Calculated properties

We ran ωB97X-D3(BJ) on gaseous CrI⁺ (quintet, cation of: chromium monoiodide) and found that its Cr-I distance is 2.462 Å.